DFT results

| compound | symmetry | system | functional | computed direct band gap [eV] |
|---|---|---|---|---|
| molybdenum sulfide selenide | C2/m, No. 12 | +2% biaxial strain in the (100) plane | r2SCAN+rVV10 | 1.293 |
| NbVO₅ | Cm, No. 8 | +0.8% biaxial strain in the (001) plane | HSEsol | 3.288 |